Relaxed structures from a DFT study of Cu on Ga's site next to N on As's site in GaAs (F-43m)

They can include metastable forms and reference structures, such as a clean host or a free molecule. Learned potentials proposed many of the starting structures, and made any amorphous part.

A periodic cell (As127CuGa127N, charge -2), relaxed in DD-r2SCAN (8.6% exact exchange):
256
Lattice="-11.3152 11.3152 11.3152 11.3152 -11.3152 11.3152 11.3152 11.3152 -11.3152" pbc="T T T"
Ga 11.316 8.49 -8.489
As 12.733 7.073 -7.073
As 9.897 9.899 -7.073
Ga 11.318 5.655 -5.654
Ga 8.475 8.476 -5.665
Ga 11.312 11.313 -5.657
Ga 8.46 14.119 -5.661
As 7.053 9.889 -4.255
As 7.074 4.238 -4.238
As 12.729 4.236 -4.236
As 9.899 7.071 -4.243
As 9.895 12.724 -4.243
As 7.065 15.551 -4.244
Ga 5.611 8.468 -2.874
Ga 5.668 2.818 -2.818
Ga 11.325 2.809 -2.808
Ga 16.991 2.842 -2.842
Ga 8.488 5.65 -2.823
Ga 14.151 5.66 -2.834
Ga 11.315 8.488 -2.828
Ga 8.47 11.306 -2.839
Ga 5.644 14.126 -2.842
As 7.081 1.405 -1.404
As 12.724 1.385 -1.385
As 18.393 1.42 -1.42
As 4.247 4.238 -1.412
As 9.902 4.234 -1.407
As 15.566 4.244 -1.421
As 7.05 7.072 -1.436
As 12.731 7.071 -1.414
As 4.23 9.889 -1.432
As 9.896 9.904 -1.417
As 7.065 12.723 -1.42
As 4.242 15.551 -1.421
As 1.415 18.386 -1.414
Ga 5.684 -0.02 0.021
Ga 16.967 0.007 -0.007
Ga 2.836 2.824 0.002
Ga 8.506 2.802 0.021
Ga 14.15 2.818 -0.005
Ga 0.009 5.665 -0.01
Ga 5.662 5.65 0.002
Ga 11.318 5.65 0.002
Ga 2.821 8.476 -0.01
Ga 8.473 8.484 -0.013
Ga 5.646 11.306 -0.015
Ga 2.825 14.119 -0.025
Ga 8.479 14.149 -0.006
Ga -0.003 16.973 0.002
Ga 11.372 -0.086 0.086
As 1.416 -1.408 1.408
As 7.105 -1.426 1.426
As 18.374 -1.416 1.416
As 4.252 1.408 1.416
As 9.912 1.381 1.426
As 15.557 1.41 1.418
As 1.415 4.243 1.414
As 7.078 4.234 1.416
As 12.73 4.234 1.415
As -1.413 7.074 1.411
As 4.243 7.071 1.414
As 9.893 7.07 1.408
As 1.412 9.899 1.411
As 7.069 9.904 1.411
As 4.242 12.724 1.41
As 1.417 15.546 1.402
As -1.418 18.389 1.416
As 12.649 -1.552 1.553
Ga 5.685 -2.834 2.834
Ga 16.937 -2.826 2.827
Ga 14.101 -0.053 2.764
Ga 2.836 -0.002 2.833
Ga 19.79 -0.003 2.825
Ga -0.002 2.828 2.829
Ga 5.677 2.809 2.84
Ga 11.32 2.801 2.834
Ga 16.969 2.821 2.82
Ga -2.827 5.657 2.827
Ga 2.831 5.655 2.832
Ga 8.488 5.65 2.833
Ga 14.147 5.651 2.82
Ga -0.004 8.49 2.83
Ga 5.657 8.488 2.829
Ga 11.311 8.485 2.826
Ga 2.829 11.313 2.827
Ga 8.489 11.326 2.825
Ga -0.001 14.144 2.828
Ga 5.665 14.148 2.82
Ga -2.84 16.98 2.839
Ga 2.835 16.969 2.82
Ga 8.572 -0.086 2.886
Cu 11.62 -3.133 3.134
As 7.108 -4.237 4.238
As 18.367 -4.245 4.245
As 10.038 -1.552 4.163
As 15.451 -1.499 4.231
As 4.252 -1.415 4.244
As 1.415 1.414 4.245
As 7.101 1.385 4.238
As 12.723 1.378 4.238
As 18.347 1.377 4.246
As -1.427 4.231 4.247
As 4.25 4.236 4.244
As 9.901 4.234 4.244
As 15.554 4.236 4.241
As -4.244 7.071 4.244
As 1.413 7.073 4.247
As 7.071 7.071 4.245
As 12.728 7.068 4.243
As -1.422 9.908 4.245
As 4.255 9.913 4.247
As 9.902 9.904 4.242
As 1.415 12.73 4.244
As 7.109 12.769 4.246
As -1.416 15.558 4.245
As 4.25 15.562 4.241
N 12.839 -4.353 4.353
Ga 11.578 -5.424 5.424
Ga 13.909 -3.092 5.424
Ga 5.681 -5.635 5.635
Ga 8.539 -2.763 5.615
Ga 11.249 -0.053 5.615
Ga 16.896 -0.072 5.636
Ga 14.121 2.805 5.635
Ga 16.954 -5.671 5.671
Ga 2.835 -2.82 5.661
Ga 5.668 0.005 5.665
Ga 2.826 2.834 5.665
Ga 8.481 2.818 5.665
Ga -0.009 5.654 5.664
Ga 5.652 5.66 5.665
Ga 11.306 5.651 5.661
Ga 16.967 5.65 5.656
Ga -2.827 8.483 5.665
Ga 2.832 8.495 5.664
Ga 8.488 8.489 5.658
Ga -5.653 11.313 5.665
Ga 0.003 11.313 5.665
Ga 5.682 11.341 5.654
Ga -2.828 14.139 5.665
Ga 2.836 14.149 5.656
As 12.729 -7.009 7.01
As 9.984 -4.231 6.966
As 15.495 -4.243 7.01
As 12.716 -1.499 6.966
As 7.09 -7.055 7.055
As 4.25 -4.241 7.069
As 1.417 -1.402 7.084
As 7.076 -1.417 7.071
As 4.242 1.421 7.08
As 9.903 1.41 7.071
As 15.541 1.396 7.055
As 1.412 4.247 7.08
As 7.065 4.244 7.08
As 12.727 4.236 7.069
As -7.065 7.072 7.08
As -1.415 7.071 7.082
As 4.239 7.074 7.08
As 9.888 7.068 7.084
As -4.237 9.899 7.082
As 1.415 9.901 7.082
As 7.077 9.906 7.072
As -7.068 12.727 7.077
As -1.413 12.723 7.082
As 4.25 12.736 7.071
Ga 11.333 -8.441 8.441
Ga 8.558 -5.636 8.41
Ga 14.122 -0.072 8.41
Ga 14.157 -5.671 8.469
Ga 5.665 -2.819 8.483
Ga 11.312 -2.826 8.451
Ga 2.825 0.026 8.512
Ga 8.479 0.007 8.482
Ga -0.01 2.832 8.494
Ga 5.644 2.842 8.505
Ga 11.305 2.821 8.483
Ga -2.834 5.651 8.497
Ga 2.805 5.68 8.511
Ga 8.46 5.661 8.512
Ga 14.141 5.65 8.482
Ga -5.638 8.476 8.507
Ga 0.005 8.481 8.515
Ga 5.653 8.496 8.494
Ga 11.313 8.486 8.487
Ga -8.479 11.313 8.492
Ga -2.809 11.295 8.513
Ga 2.835 11.32 8.497
Ga 8.495 11.331 8.476
As 12.729 -9.879 9.88
As 9.912 -7.06 9.883
As 7.109 -4.246 9.862
As 12.731 -4.245 9.882
As 4.242 -1.41 9.907
As 9.902 -1.416 9.889
As 7.065 1.42 9.907
As 12.732 1.377 9.862
As 1.416 1.454 9.939
As -1.412 4.245 9.906
As 9.896 4.243 9.907
As 4.226 4.26 9.92
As -4.215 7.077 9.93
As 1.408 7.078 9.938
As 7.032 7.069 9.939
As -7.063 9.899 9.908
As -1.403 9.889 9.934
As 4.241 9.898 9.906
As 9.897 9.905 9.898
Ga 11.317 -11.302 11.302
Ga 8.495 -8.476 11.3
Ga 5.682 -5.654 11.29
Ga 2.829 -2.826 11.317
Ga 8.489 -2.825 11.304
Ga -0.005 0.011 11.318
Ga 5.646 0.016 11.324
Ga 11.311 -0.003 11.304
Ga 8.47 2.84 11.324
Ga -5.648 5.651 11.311
Ga -8.479 8.483 11.318
Ga 8.475 8.491 11.318
Ga 2.807 2.905 11.388
Ga -0.066 5.7 11.368
Ga 5.581 5.679 11.388
Ga -2.743 8.429 11.402
Ga 2.786 8.552 11.368
As 9.897 -9.898 12.726
As 7.077 -7.072 12.725
As 4.255 -4.247 12.718
As 1.412 -1.411 12.731
As 7.069 -1.41 12.727
As -1.413 1.427 12.731
As 4.23 1.432 12.742
As 9.896 1.417 12.727
As -4.239 4.245 12.733
As 7.053 4.256 12.742
As -7.063 7.071 12.73
As 1.401 4.35 12.814
As 4.136 7.085 12.814
As -1.277 7.152 12.868
Ga 5.657 -2.829 14.143
Ga 8.473 0.013 14.147
Ga -0.003 2.864 14.142
Ga -2.776 5.7 14.079
Ga 2.821 0.011 14.154
Ga 5.612 2.874 14.163
Ga 2.594 5.891 14.408
As -1.331 4.35 15.546
As 4.243 -1.413 15.56
As 1.416 1.434 15.56
As 7.05 1.436 15.559
As 4.18 4.306 15.559
Ga 2.831 -2.832 16.976
Ga 0.009 0.011 16.966
Ga 2.842 2.847 16.986
Ga -2.757 2.905 16.951
As 1.415 -1.413 18.388
As -1.403 1.432 18.375

A periodic cell (As127CuGa127N, net moment 2 μB), relaxed in r2SCAN:
256
Lattice="-11.3358 11.3358 11.3358 11.3358 -11.3358 11.3358 11.3358 11.3358 -11.3358" pbc="T T T"
As 9.922 9.923 -7.102
Ga 8.507 8.508 -5.677
Ga 14.165 8.503 -5.677
Ga 11.333 11.334 -5.678
Ga 8.502 14.167 -5.677
As 7.08 4.253 -4.255
As 9.918 7.086 -4.254
As 15.588 7.08 -4.254
As 7.085 9.92 -4.254
As 12.751 9.918 -4.253
As 9.917 12.752 -4.253
As 7.079 15.589 -4.254
Ga 5.657 2.831 -2.833
Ga 11.335 2.837 -2.839
Ga 14.189 5.647 -2.833
Ga 8.498 5.667 -2.835
Ga 5.666 8.499 -2.835
Ga 11.34 8.497 -2.834
Ga 8.496 11.341 -2.834
Ga 5.646 14.19 -2.833
As 7.082 1.416 -1.417
As 12.753 1.418 -1.418
As 4.222 4.223 -1.411
As 15.621 4.214 -1.421
As 9.919 4.252 -1.418
As 7.074 7.076 -1.416
As 12.764 7.072 -1.419
As 4.25 9.92 -1.418
As 9.917 9.918 -1.417
As 1.417 12.754 -1.418
As 7.071 12.765 -1.419
As 4.212 15.622 -1.421
Ga 11.334 0.003 0.004
Ga 17.023 0.001 0.002
Ga 2.77 2.772 -0.015
Ga 8.499 2.833 0
Ga 14.173 2.832 0.002
Ga 19.871 2.78 0.011
Ga 5.649 5.65 0.002
Ga 11.336 5.668 0.002
Ga 17.013 5.652 -0.001
Ga 2.832 8.5 0
Ga 8.496 8.498 0.001
Ga 14.171 8.497 0
Ga 0.002 11.335 0.004
Ga 5.667 11.337 0.002
Ga 2.831 14.175 0.002
Ga 8.496 14.173 0
Ga 0 17.024 0.002
Ga 5.651 17.014 -0.001
Ga 2.779 19.873 0.011
As 21.352 1.299 1.299
As 1.298 21.353 1.299
As 7.082 -1.418 1.417
As 12.753 -1.419 1.419
As 4.24 1.415 1.415
As 9.919 1.425 1.425
As 15.592 1.413 1.414
As 1.414 4.241 1.415
As 7.082 4.248 1.417
As 18.437 4.229 1.413
As 12.754 4.253 1.421
As 4.247 7.083 1.417
As 9.918 7.085 1.418
As 15.589 7.076 1.421
As 1.424 9.92 1.425
As 7.084 9.919 1.418
As -1.42 12.754 1.419
As 4.252 12.755 1.421
As 1.412 15.593 1.414
As 7.075 15.59 1.421
As 4.227 18.439 1.413
Ga 5.657 -2.833 2.831
Ga 11.335 -2.839 2.837
Ga 2.77 -0.015 2.772
Ga 8.499 -0.001 2.834
Ga 14.173 0.002 2.833
Ga 19.871 0.01 2.781
Ga -0.016 2.772 2.772
Ga 5.659 2.829 2.83
Ga 11.334 2.849 2.85
Ga 17.006 2.831 2.832
Ga 2.828 5.66 2.829
Ga 8.499 5.667 2.836
Ga 14.163 5.674 2.844
Ga -0.002 8.5 2.834
Ga 5.666 8.501 2.836
Ga 11.327 8.509 2.84
Ga 2.848 11.335 2.85
Ga 8.507 11.328 2.84
Ga 0.001 14.175 2.833
Ga 5.672 14.165 2.844
Ga 2.83 17.007 2.832
Ga 0.009 19.873 2.781
As 4.222 -1.411 4.223
As 15.621 -1.422 4.214
As 1.414 1.415 4.242
As 7.082 1.417 4.248
As 18.437 1.413 4.229
As -1.413 4.223 4.223
As 4.246 4.248 4.248
As 1.416 7.083 4.248
As 7.08 7.081 4.248
As -1.423 15.622 4.214
As 1.412 18.439 4.229
As 7.08 -4.256 4.254
As 9.919 -1.418 4.252
As 12.754 1.42 4.254
As 9.919 4.275 4.276
As 15.584 4.252 4.253
As 12.741 7.094 4.265
As -1.42 9.92 4.252
As 4.274 9.92 4.276
As 9.915 9.916 4.266
As 7.093 12.742 4.265
As 1.419 12.755 4.254
As 4.251 15.586 4.253
Ga 14.189 -2.834 5.648
Ga -2.835 14.19 5.648
Ga 8.498 -2.835 5.668
Ga 5.649 0.001 5.65
Ga 11.336 0.001 5.669
Ga 17.013 -0.002 5.653
Ga 2.828 2.829 5.661
Ga 8.499 2.835 5.667
Ga 14.163 2.844 5.674
Ga 0 5.65 5.65
Ga 5.662 5.664 5.664
Ga 11.324 5.712 5.713
Ga 16.991 5.673 5.673
Ga -2.836 8.499 5.667
Ga 2.834 8.501 5.667
Ga 8.487 8.489 5.678
Ga 14.104 8.514 5.731
Ga 0 11.337 5.669
Ga 5.711 11.325 5.713
Ga 8.512 14.105 5.731
Ga 2.843 14.165 5.674
Ga -0.003 17.014 5.653
Ga 5.672 16.992 5.673
As 9.918 -4.255 7.087
As 15.588 -4.254 7.08
As 7.074 -1.416 7.076
As 12.764 -1.419 7.073
As 4.247 1.417 7.084
As 9.918 1.418 7.085
As 15.589 1.421 7.077
As 1.416 4.248 7.084
As 7.08 4.247 7.081
As 12.741 4.264 7.095
As -1.417 7.076 7.076
As 4.246 7.081 7.081
As 9.909 7.145 7.145
As 15.569 7.096 7.097
As -4.256 9.92 7.087
As 1.416 9.919 7.085
As 7.144 9.91 7.145
As 4.263 12.742 7.095
As -1.421 12.765 7.073
As 1.419 15.59 7.077
As 7.095 15.57 7.097
As 12.656 9.918 7.18
As 9.917 12.658 7.18
Ga 8.507 -5.677 8.509
Ga 14.165 -5.678 8.503
Ga 5.666 -2.835 8.499
Ga 11.34 -2.834 8.498
Ga 2.832 -0.001 8.5
Ga 8.496 0.001 8.498
Ga 14.171 0 8.497
Ga -0.002 2.833 8.5
Ga 5.666 2.835 8.501
Ga 11.327 2.84 8.509
Ga -2.836 5.667 8.499
Ga 2.834 5.667 8.501
Ga 8.487 5.678 8.489
Ga 14.104 5.731 8.514
Ga -5.678 8.508 8.509
Ga 0 8.498 8.498
Ga 5.677 8.489 8.489
Ga -2.835 11.341 8.498
Ga 2.839 11.328 8.509
Ga 5.729 14.105 8.514
Ga 11.063 8.72 8.721
Ga 8.719 11.064 8.721
N 9.843 9.844 9.845
As 9.922 -7.103 9.923
As 7.085 -4.255 9.92
As 12.751 -4.253 9.919
As 4.25 -1.418 9.92
As 9.917 -1.418 9.919
As 1.424 1.425 9.921
As 7.084 1.418 9.92
As -1.42 4.251 9.92
As 4.274 4.275 9.921
As 9.915 4.265 9.917
As -4.256 7.086 9.92
As 1.416 7.085 9.92
As 7.144 7.145 9.911
As 12.656 7.18 9.919
As -7.104 9.923 9.923
As -1.419 9.918 9.919
As 4.264 9.916 9.917
As 7.179 12.658 9.919
Cu 11.041 11.042 11.043
Ga 8.719 8.72 11.065
Ga 11.333 -5.679 11.335
Ga 8.496 -2.834 11.342
Ga 0.002 0.003 11.335
Ga 5.667 0.001 11.338
Ga 2.848 2.849 11.335
Ga 8.507 2.84 11.329
Ga 0 5.668 11.338
Ga 5.711 5.712 11.325
Ga -2.835 8.497 11.342
Ga 2.839 8.509 11.329
Ga -5.68 11.334 11.335
As 7.093 4.264 12.743
As 4.263 7.094 12.743
As 9.917 7.18 12.658
As 7.179 9.918 12.658
As 9.917 -4.253 12.752
As 1.417 -1.419 12.755
As 7.071 -1.419 12.765
As -1.42 1.418 12.755
As 4.252 1.42 12.755
As 1.419 4.253 12.755
As -1.421 7.072 12.765
Ga 8.512 5.731 14.106
Ga 5.729 8.514 14.106
Ga 8.502 -5.678 14.167
Ga 5.646 -2.834 14.19
Ga 2.831 0.002 14.175
Ga 8.496 0 14.173
Ga 0.001 2.832 14.175
Ga 5.672 2.844 14.165
Ga -2.835 5.647 14.19
Ga 2.843 5.674 14.165
As 7.079 -4.254 15.59
As 4.212 -1.422 15.623
As 1.412 1.413 15.593
As 7.075 1.421 15.59
As -1.423 4.214 15.623
As 4.251 4.252 15.586
As 1.419 7.076 15.59
As 7.095 7.096 15.57
Ga 0 0.001 17.025
Ga 5.651 -0.002 17.014
Ga 2.83 2.831 17.007
Ga -0.003 5.652 17.015
Ga 5.672 5.673 16.992
As 4.227 1.413 18.439
As 1.412 4.229 18.439
Ga 2.779 0.01 19.873
Ga 0.009 2.78 19.873
As 1.298 1.299 21.354

A periodic cell (As127CuGa127N, charge -1, net moment 1 μB), relaxed in r2SCAN:
256
Lattice="-11.3358 11.3358 11.3358 11.3358 -11.3358 11.3358 11.3358 11.3358 -11.3358" pbc="T T T"
Ga 11.334 8.505 -8.495
Ga 8.504 11.335 -8.496
As 7.082 7.083 -7.073
As 12.717 7.081 -7.05
As 9.917 9.917 -7.079
As 7.08 12.718 -7.05
Ga 16.998 5.667 -5.666
Ga 14.16 8.509 -5.667
Ga 5.666 16.999 -5.666
Ga 11.266 5.687 -5.601
Ga 8.503 8.504 -5.645
Ga 5.687 11.267 -5.601
As 12.744 9.919 -4.253
As 9.919 12.747 -4.254
As 7.086 15.579 -4.25
As 7.079 4.316 -4.192
As 12.734 4.267 -4.239
As 4.315 7.08 -4.192
As 9.831 7.097 -4.153
As 15.578 7.087 -4.25
As 7.097 9.833 -4.153
As 4.267 12.734 -4.239
Ga 16.996 2.839 -2.833
Ga 5.655 2.85 -2.847
Ga 11.267 2.906 -2.82
Ga 2.85 5.656 -2.847
Ga 14.146 5.688 -2.819
Ga 11.278 8.567 -2.808
Ga 2.905 11.268 -2.82
Ga 8.567 11.281 -2.81
Ga 5.687 14.148 -2.82
Ga 2.838 16.997 -2.833
Ga 8.234 5.9 -2.616
Ga 5.9 8.234 -2.616
N 7.001 7.001 -1.498
As 1.441 1.442 -1.415
As 7.084 1.436 -1.42
As 18.417 1.421 -1.415
As 12.712 1.457 -1.421
As 4.315 4.315 -1.42
As 15.576 4.259 -1.416
As 9.82 4.353 -1.416
As 1.436 7.084 -1.419
As 12.715 7.106 -1.42
As 4.353 9.821 -1.417
As 1.457 12.712 -1.421
As 7.105 12.718 -1.422
As 4.258 15.577 -1.416
As 1.42 18.418 -1.415
As 9.777 9.781 -1.331
Ga 5.896 5.896 -0.265
Cu 8.193 8.196 -0.255
Ga 11.255 11.256 -0.058
Ga 0.015 0.016 -0.001
Ga 5.677 0.01 -0.009
Ga 11.332 0.009 0.003
Ga 16.996 0.006 0.002
Ga 2.881 2.881 -0.014
Ga 8.501 2.864 0.005
Ga 14.146 2.854 0.003
Ga 0.009 5.678 -0.009
Ga 11.262 5.729 0.015
Ga 16.999 5.666 0.007
Ga 2.864 8.502 0.005
Ga 14.146 8.5 -0.003
Ga 0.009 11.332 0.003
Ga 5.729 11.264 0.013
Ga 2.853 14.147 0.002
Ga 8.5 14.148 -0.003
Ga 0.005 16.996 0.002
Ga 5.665 17 0.007
As 7.088 4.352 1.332
As 4.351 7.088 1.331
As 9.767 7.175 1.33
As 7.175 9.771 1.329
As 1.42 -1.413 1.419
As 7.086 -1.414 1.416
As 12.754 -1.413 1.421
As 18.418 -1.414 1.418
As -1.414 1.421 1.419
As 4.263 1.433 1.405
As 9.915 1.428 1.414
As 15.574 1.425 1.42
As 18.416 4.241 1.429
As 1.433 4.264 1.405
As 12.718 4.282 1.41
As -1.414 7.087 1.416
As 15.578 7.087 1.416
As 1.427 9.916 1.414
As 12.724 9.916 1.405
As 4.282 12.719 1.409
As 9.915 12.726 1.405
As -1.414 12.754 1.421
As 1.424 15.574 1.42
As 7.086 15.58 1.416
As -1.415 18.418 1.418
As 4.24 18.417 1.429
Ga 5.667 -2.832 2.833
Ga 11.349 -2.836 2.848
Ga 2.844 0.014 2.825
Ga 8.504 0.009 2.832
Ga 14.176 -0.005 2.846
Ga 0.013 2.845 2.825
Ga 11.334 2.842 2.835
Ga 5.682 2.903 2.768
Ga -2.832 5.668 2.833
Ga 2.903 5.682 2.768
Ga 8.526 5.696 2.804
Ga 14.155 5.67 2.832
Ga 0.009 8.505 2.832
Ga 5.698 8.524 2.803
Ga 11.263 8.482 2.771
Ga -2.836 11.35 2.848
Ga 2.843 11.334 2.834
Ga 8.484 11.265 2.771
Ga -0.005 14.176 2.845
Ga 5.669 14.156 2.832
Ga 17.003 2.814 2.856
Ga 2.813 17.004 2.856
As 4.249 -1.412 4.246
As 1.423 1.423 4.242
As 7.081 1.454 4.215
As -1.413 4.251 4.245
As 4.264 4.264 4.237
As 9.914 4.256 4.248
As 1.454 7.082 4.214
As 7.082 7.081 4.245
As 12.72 7.092 4.224
As 4.257 9.914 4.246
As 9.914 9.915 4.247
As 7.091 12.721 4.224
As 7.083 -4.251 4.252
As 12.776 -4.25 4.274
As 9.922 -1.414 4.254
As 15.597 -1.426 4.264
As 12.755 1.417 4.253
As 15.581 4.247 4.253
As -4.252 7.084 4.251
As -1.415 9.923 4.254
As -4.251 12.776 4.274
As 1.417 12.755 4.252
As -1.427 15.598 4.264
As 4.247 15.582 4.253
Ga 5.669 0.024 5.645
Ga 0.023 5.67 5.645
Ga 8.501 -2.832 5.669
Ga 14.216 -2.847 5.711
Ga 0.006 0.007 5.664
Ga 11.348 -0.006 5.675
Ga -2.828 2.826 5.668
Ga 2.843 2.843 5.653
Ga 8.504 2.837 5.663
Ga 14.179 2.82 5.676
Ga 5.676 5.677 5.665
Ga 11.335 5.666 5.662
Ga -2.833 8.502 5.668
Ga 2.838 8.504 5.662
Ga 8.496 8.497 5.658
Ga 14.15 8.499 5.651
Ga -0.006 11.348 5.675
Ga 5.665 11.336 5.662
Ga 11.328 11.329 5.661
Ga -2.848 14.217 5.711
Ga 2.819 14.179 5.676
Ga 8.499 14.151 5.651
As 9.92 -4.251 7.085
As 7.08 -1.405 7.073
As 12.769 -1.428 7.094
As 4.25 1.422 7.079
As 9.923 1.413 7.084
As 7.085 4.25 7.087
As 12.758 4.244 7.085
As 1.421 4.251 7.078
As -1.406 7.081 7.073
As 4.249 7.086 7.087
As 9.919 7.083 7.085
As 15.578 7.085 7.077
As -4.252 9.92 7.084
As 1.413 9.924 7.083
As 7.083 9.919 7.085
As 12.75 9.919 7.085
As -1.428 12.77 7.094
As 4.244 12.758 7.085
As 9.918 12.751 7.085
As 7.084 15.578 7.077
Ga 11.337 -8.501 8.501
Ga 8.5 -5.671 8.499
Ga 5.662 -2.827 8.498
Ga 11.345 -2.842 8.509
Ga 2.823 0.004 8.495
Ga 8.502 -0.001 8.501
Ga 0.003 2.824 8.495
Ga 5.666 2.834 8.501
Ga 11.36 2.81 8.505
Ga -2.827 5.663 8.497
Ga 2.833 5.667 8.501
Ga 8.508 5.662 8.502
Ga -5.671 8.501 8.498
Ga -0.002 8.503 8.501
Ga 5.662 8.509 8.502
Ga 11.336 8.5 8.501
Ga -8.502 11.338 8.501
Ga -2.843 11.345 8.508
Ga 8.499 11.336 8.501
Ga 2.809 11.36 8.505
As 9.92 -7.082 9.92
As 7.081 -4.25 9.918
As 4.241 -1.417 9.917
As 9.921 -1.418 9.919
As 1.387 1.388 9.922
As 7.083 1.414 9.92
As -1.418 4.242 9.917
As 4.241 4.242 9.921
As 9.932 4.236 9.918
As -4.251 7.082 9.918
As 1.414 7.084 9.92
As 7.084 7.085 9.919
As -7.083 9.92 9.92
As -1.418 9.922 9.919
As 4.236 9.933 9.918
As 9.927 9.927 9.921
Ga 8.502 -8.5 11.338
Ga 8.5 -2.83 11.339
Ga 5.66 -0.004 11.334
Ga 2.813 2.813 11.328
Ga 8.502 2.831 11.337
Ga -0.005 5.661 11.334
Ga 5.663 5.663 11.334
Ga -8.5 8.503 11.338
Ga -2.831 8.501 11.339
Ga 2.831 8.503 11.337
Ga 8.505 8.505 11.335
As 7.083 -1.41 12.761
As 4.242 1.41 12.751
As 1.41 4.243 12.751
As 7.083 4.249 12.753
As -1.411 7.084 12.761
As 4.249 7.084 12.753
Ga 5.662 -2.836 14.169
Ga 2.813 -0.014 14.156
Ga -0.014 2.814 14.156
Ga 5.661 2.829 14.168
Ga -2.837 5.663 14.17
Ga 2.829 5.662 14.168
Ga 8.493 5.674 14.175
Ga 5.673 8.494 14.175
As 4.243 -1.417 15.581
As 1.41 1.41 15.582
As -1.418 4.244 15.582
As 4.245 4.246 15.581
Ga 5.662 0 17
Ga 2.827 2.827 16.996
Ga 0 5.663 17.001
Ga 5.654 5.655 17.012
As 4.247 1.415 18.417
As 1.415 4.248 18.417
